Formula	Case	Method	Remark	Result
the aqueous cleavage of the Zr-O bond of Zr(OH)3-OZr(OH)3 (a cluster model of ZrO2) by OH⁻	no further explicit waters, etchant at 1 mol/L, hydrolysis	LC-ωPBE-D3(BJ)/SMD//B3LYP-D4	this method missed its lab check; the metal has fewer neighbors than in many solids, so may react far more easily than its film; the metal may hold too few waters; with so few waters the barrier may be far off; ωB97M-V's barriers on metals are below measured ones; forms with a further bridge, which can be much lower, were left out	largest free energy barrier at 25 °C measured from the reactants or any preceding minimum 82.3 kJ/mol; base-10 logarithm of the per-bond Eyring rate in s⁻¹ at 25 °C and an etchant concentration of 1 mol L⁻¹ -1.6
aqueous Al-N scission with OH⁻ as the etching species (Al(NH2)2(NH3)-NHAl(NH2)2(NH3) cluster for AlN)	3 additional explicit water molecules, 1 M etchant, hydrolysis	LC-ωPBE-D3(BJ)/SMD//B3LYP-D4	this method missed its lab check; a structure keeps a stray imaginary mode; the metal has fewer neighbors than in many solids, so may react far more easily than its film; the metal may hold too few waters; ωB97M-V's barriers on metals are below measured ones; forms with a further bridge, which can be much lower, were left out	largest free energy barrier at 25 °C measured from the reactants or any preceding minimum 38.1 kJ/mol; base-10 logarithm of the per-bond Eyring rate in s⁻¹ at 25 °C and an etchant concentration of 1 mol L⁻¹ 6.1
Si-Cl bond cleavage in Si(SiH3)3-Cl (cluster model of halogen-etched Si) by aqueous OH⁻	no further explicit waters, etchant at 1 mol/L, direct path with no adduct	ωB97M-V/SMD//B3LYP-D4	this method missed its lab check; rough, as its top isn't a saddle; with so few waters the barrier may be far off	largest free energy barrier at 25 °C measured from the reactants or any preceding minimum 20.2 kJ/mol; base-10 logarithm of the per-bond Eyring rate in s⁻¹ at 25 °C and an etchant concentration of 1 mol L⁻¹ 9.3; Eyring log(k2/M⁻¹ s⁻¹) per bond at 25 °C and infinite dilution 9.3
aqueous-phase Si–O bond breaking by H3PO4 in the Si(OH)3-OCH3 cluster modelling deposited SiO2	1 M etchant, 3 more waters treated explicitly, associative channel	LC-ωPBE-D3(BJ)/SMD//B3LYP-D4	this method missed its lab check	largest free energy barrier at 25 °C measured from the reactants or any preceding minimum 63.3 kJ/mol; base-10 logarithm of the per-bond Eyring rate in s⁻¹ at 25 °C and an etchant concentration of 1 mol L⁻¹ 1.7
aqueous cleavage of the Si-As bond of SiH2(OH)-AsH2 (a cluster model of arsenic-doped silicon) by HF2⁻ with NH4⁺	microsolvated by 3 additional H2O, c(preassociated etchant) = 1 mol/L, competing associative path, not the lowest path found	LC-ωPBE-D3(BJ)/SMD//B3LYP-D4	this method missed its lab check	largest free energy barrier at 25 °C measured from the reactants or any preceding minimum 61.8 kJ/mol
the aqueous cleavage of the Si-N bond of SiF3-NHSiH3 (a cluster model of silicon nitride) by OH⁻	4 further explicit waters, etchant at 1 mol/L, an alternative to the lowest path found, associative path	ωB97M-V/C-PCM//B3LYP-D4	this method missed its lab check; ωB97M-V's Si-N barriers are far below those from measured etch rates	largest free energy barrier at 25 °C measured from the reactants or any preceding minimum 58.3 kJ/mol
aqueous H2O2 etch step on an oxidized Sn nitride surface (cluster SnF3-NHSn(OH)3, Sn-N bond broken, O-O bond kept)	3 additional explicit waters, etchant concentration 1 mol/L, via initial coordination of the entering group to the metal	ωB97M-V/C-PCM//B3LYP-D4	this method missed its lab check; the metal has fewer neighbors than in many solids, so may react far more easily than its film; the metal may hold too few waters; ωB97M-V's barriers on metals are below measured ones; forms with a further bridge, which can be much lower, were left out	largest free energy barrier at 25 °C measured from the reactants or any preceding minimum 86.6 kJ/mol; base-10 logarithm of the per-bond Eyring rate in s⁻¹ at 25 °C and an etchant concentration of 1 mol L⁻¹ -2.4
aqueous acid hydrolysis with H3O⁺ of the Sc–O bond of Sc(OH)2(H2O)–OSi(OH)3 (cluster model of Sc silicate)	3 additional explicit water molecules, 1 M etchant, hydrolysis	ωB97M-V/SMD//B3LYP-D4	this method missed its lab check; the metal has fewer neighbors than in many solids, so may react far more easily than its film; the metal may hold too few waters; ωB97M-V's barriers on metals are below measured ones; forms with a further bridge, which can be much lower, were left out	largest free energy barrier at 25 °C measured from the reactants or any preceding minimum 59.0 kJ/mol; base-10 logarithm of the per-bond Eyring rate in s⁻¹ at 25 °C and an etchant concentration of 1 mol L⁻¹ 2.5
aqueous cleavage of the Ga-O bond of Ga(OH)2(H2O)-OIn(OH)2(H2O) (a cluster model of an oxide of In, Ga, Zn or Sn, such as IGZO or ITO) by oxalic acid	3 additional explicit waters, etchant concentration 1 mol/L, via initial coordination of the entering group to the metal	LC-ωPBE-D3(BJ)/SMD//B3LYP-D4	this method missed its lab check; the metal has fewer neighbors than in many solids, so may react far more easily than its film; the metal may hold too few waters; ωB97M-V's barriers on metals are below measured ones; forms with a further bridge, which can be much lower, were left out	largest free energy barrier at 25 °C measured from the reactants or any preceding minimum 51.2 kJ/mol; base-10 logarithm of the per-bond Eyring rate in s⁻¹ at 25 °C and an etchant concentration of 1 mol L⁻¹ 3.8
the aqueous cleavage of the Si-O bond of Si(OH)F2-OSi(OH)3 (a cluster model of SiO2) by F⁻ with NH4⁺	3 further explicit waters, etchant at 1 mol/L, its parts already together, associative path	PBE0-D3(BJ)/SMD//B3LYP-D4	this method missed its lab check	largest free energy barrier at 25 °C measured from the reactants or any preceding minimum 65.8 kJ/mol; log10(k_Eyring/s⁻¹) per bond at 25 °C with 1 mol/L pre-associated etchant 1.3
aqueous Si-O scission with OH⁻ as the etching species (Si(OH)F2-OSiH3 cluster for SiO2)	1 M etchant, 6 more waters treated explicitly, associative channel	ωB97M-V/SMD//B3LYP-D4	this method missed its lab check	largest free energy barrier at 25 °C measured from the reactants or any preceding minimum 65.3 kJ/mol; base-10 logarithm of the per-bond Eyring rate in s⁻¹ at 25 °C and an etchant concentration of 1 mol L⁻¹ 1.4
Si–H bond breaking in the native-oxide-on-silicon model Si(OSiH3)(SiH3)2–H by the HF2⁻ anion and NH4⁺ cation in aqueous solution	3 additional explicit water molecules, 1 M preassociated etchant, associative pathway	PBE0-D3(BJ)/SMD//B3LYP-D4	this method missed its lab check	largest free energy barrier at 25 °C measured from the reactants or any preceding minimum 61.9 kJ/mol; log10(k_Eyring/s⁻¹) per bond at 25 °C with 1 mol/L pre-associated etchant 2.0
solution-phase oxidation by HO2⁻ of the Si–Si linkage in SiH2(SiH3)–SiH3 (a cluster mimicking silicon, with water as solvent)	4 more waters included explicitly, 1 mol dm⁻³ etchant, oxidation proceeds stepwise	PBE0-D3(BJ)/SMD//B3LYP-D4	this method missed its lab check	largest free energy barrier at 25 °C measured from the reactants or any preceding minimum 50.8 kJ/mol; base-10 logarithm of the per-bond Eyring rate in s⁻¹ at 25 °C and an etchant concentration of 1 mol L⁻¹ 3.9
cleavage of the Si–Si bond in the Si cluster model SiH(SiH3)2-SiH3 by aqueous OH⁻	1 M etchant, 2 more waters treated explicitly, associative channel	ωB97M-V/C-PCM//B3LYP-D4	this method missed its lab check	largest free energy barrier at 25 °C measured from the reactants or any preceding minimum 38.1 kJ/mol; base-10 logarithm of the per-bond Eyring rate in s⁻¹ at 25 °C and an etchant concentration of 1 mol L⁻¹ 6.1
the aqueous cleavage of the Hf-O bond of Hf(OH)3-OZr(OH)3 (a cluster model of doped or mixed HfO2) by HCl	3 further explicit waters, etchant at 1 mol/L, its parts already together, a path on which the metal first binds the new group	r2SCAN-D4/SMD//B3LYP-D4	this method missed its lab check; the metal has fewer neighbors than in many solids, so may react far more easily than its film; the metal may hold too few waters; ωB97M-V's barriers on metals are below measured ones; forms with a further bridge, which can be much lower, were left out	largest free energy barrier at 25 °C measured from the reactants or any preceding minimum 51.2 kJ/mol; log10(k_Eyring/s⁻¹) per bond at 25 °C with 1 mol/L pre-associated etchant 3.8
OH⁻-mediated Ge–Si bond breaking with N(CH3)4⁺ participation in the SiGe model compound GeH(SiH3)2-SiH3 in water	3 extra explicit H2O, [preassociated etchant] = 1 M, direct route, no adduct	LC-ωPBE-D3(BJ)/SMD//B3LYP-D4	this method missed its lab check; ωB97M-V's barriers for Ge and SiGe are far above those from measured etch rates	largest free energy barrier at 25 °C measured from the reactants or any preceding minimum 127.9 kJ/mol; log10(k_Eyring/s⁻¹) per bond at 25 °C with 1 mol/L pre-associated etchant -9.6
H3PO4-mediated hydrolytic Ge–Ge scission of Ge(GeH3)2(OH)-GeH3, a cluster model for germanium, in water	3 extra explicit H2O, [etchant] = 1 M, direct, adduct-free alternative to the lowest pathway found	ωB97M-V/C-PCM//B3LYP-D4	this method missed its lab check; ωB97M-V's barriers for Ge and SiGe are far above those from measured etch rates	largest free energy barrier at 25 °C measured from the reactants or any preceding minimum 167.2 kJ/mol
scission of the Sn-O bond of Sn(CH3)(OH)2-OSn(OH)2CH3 by H2PO4⁻ in aqueous medium, with Sn(CH3)(OH)2-OSn(OH)2CH3 a cluster model of a tin-oxo resist	3 additional explicit waters, etchant concentration 1 mol/L, via initial coordination of the entering group to the metal	ωB97M-V/SMD//B3LYP-D4	this method missed its lab check; rough, as its top isn't a saddle; the metal has fewer neighbors than in many solids, so may react far more easily than its film; the metal may hold too few waters; ωB97M-V's barriers on metals are below measured ones; forms with a further bridge, which can be much lower, were left out	largest free energy barrier at 25 °C measured from the reactants or any preceding minimum 23.0 kJ/mol; base-10 logarithm of the per-bond Eyring rate in s⁻¹ at 25 °C and an etchant concentration of 1 mol L⁻¹ 8.8
Si-O bond-breaking step in wet etching of SiO2 (modeled by the Si(OH)2F-OSiH3 cluster) by liquid water	neat H₂O, associative path, 6 added explicit H₂O	r2SCAN-D4/SMD//B3LYP-D4	this method missed its lab check	largest free energy barrier at 25 °C measured from the reactants or any preceding minimum 42.2 kJ/mol; lg(k/s⁻¹) per bond from Eyring theory in pure H2O at 25 °C 5.4
aqueous oxidation of the Ge-Si bond of Ge(OH)2-Si on an edge of a ten-atom cage cut from silicon and capped with H, as on a (100) face, with Si elsewhere (a cluster model of SiGe) by H2O2	3 more waters included explicitly, 1 mol dm⁻³ etchant, oxidation proceeds stepwise	PBE0-D3(BJ)/SMD//B3LYP-D4	this method missed its lab check; ωB97M-V's barriers for Ge and SiGe are far above those from measured etch rates	largest free energy barrier at 25 °C measured from the reactants or any preceding minimum 79.5 kJ/mol; base-10 logarithm of the per-bond Eyring rate in s⁻¹ at 25 °C and an etchant concentration of 1 mol L⁻¹ -1.1
aqueous H2O2 etch step on an oxidized Ge nitride surface (cluster GeF3-NHGe(OH)3, Ge-N bond broken, O-O bond kept)	with 3 extra explicit water molecules and 1 M etchant, via an associative route other than the lowest route identified	LC-ωPBE-D3(BJ)/SMD//B3LYP-D4	this method missed its lab check; rough, as a constrained structure stands in for a saddle	largest free energy barrier at 25 °C measured from the reactants or any preceding minimum 55.0 kJ/mol
aqueous cleavage of the Si-Sb bond of SiH2(OH)-SbH2 (a cluster model of antimony-doped silicon) by F⁻ with NH4⁺	3 additional explicit water molecules, 1 M preassociated etchant, associative pathway	PBE0-D3(BJ)/SMD//B3LYP-D4	this method missed its lab check; the vibrations don't confirm a saddle	largest free energy barrier at 25 °C measured from the reactants or any preceding minimum 41.6 kJ/mol; log10(k_Eyring/s⁻¹) per bond at 25 °C with 1 mol/L pre-associated etchant 5.5
cleavage of B-O in B(OH)F-OSi(OH)3 (cluster model for borosilicate glass) by HF alongside H3PO4, in water	3 additional explicit water molecules, 1 M preassociated etchant, associative pathway	r2SCAN-D4/SMD//B3LYP-D4	this method missed its lab check; rough, as its top isn't a saddle	largest free energy barrier at 25 °C measured from the reactants or any preceding minimum 50.0 kJ/mol; log10(k_Eyring/s⁻¹) per bond at 25 °C with 1 mol/L pre-associated etchant 4.0
HF-induced splitting of Hf(OH)F2-OHf(OH)3 (HfO2 model cluster) at its Hf–O bond under aqueous conditions	3 additional explicit waters, etchant concentration 1 mol/L, via initial coordination of the entering group to the metal	LC-ωPBE-D3(BJ)/SMD//B3LYP-D4	this method missed its lab check; the metal has fewer neighbors than in many solids, so may react far more easily than its film; the metal may hold too few waters; ωB97M-V's barriers on metals are below measured ones; forms with a further bridge, which can be much lower, were left out	largest free energy barrier at 25 °C measured from the reactants or any preceding minimum 65.1 kJ/mol; base-10 logarithm of the per-bond Eyring rate in s⁻¹ at 25 °C and an etchant concentration of 1 mol L⁻¹ 1.4